[DFT-r2SCAN] Cu₂SnTe₃ in Imm2, Pb_Cu, 1/10 substitution: lattice constant a = 4.500 Å, lattice constant b = 13.04 Å, lattice constant c = 6.090 Å, change in volume per atom = 3.758 %
[r2SCAN+D3(BJ)] 1T-TiS2 in P-3m1, Rh substituting for Ti, 1 in 9: lattice constant a = 3.378 Å, lattice constant c = 5.676 Å, mean distance from the doped site to its 6 nearest neighbours = 2.407 Å, change in volume per atom = -1.846 %
[DFT-r2SCAN] Ga₇As₂Sb₅ in I4̄m2: lattice constant a = 4.248 Å, lattice constant c = 41.92 Å
[DFT-r2SCAN] Ga₇As₅Sb₂ in Cm: lattice constant a = 7.110 Å, lattice constant b = 4.105 Å, lattice constant c = 23.61 Å
[DFT-r2SCAN] La₂YIn₃Te₆ in C2/m: lattice constant a = 7.905 Å, lattice constant b = 13.68 Å, lattice constant c = 8.486 Å
[DFT-r2SCAN] TiMo6Al in C2/m: lattice constant a = 9.891 Å, lattice constant b = 3.156 Å, lattice constant c = 8.858 Å
[DFT-r2SCAN] Mg3ZnO4 in P4/nmm: lattice constant a = 2.987 Å, lattice constant c = 16.88 Å
[DFT-r2SCAN] Mg₂YPd₅ in I4/mmm, Sn_Mg, 1/8 substitution: lattice constant a = 4.195 Å, lattice constant c = 15.07 Å, mean distance from the doped site to its 12 nearest neighbours = 2.821 Å, change in volume per atom = 0.800 %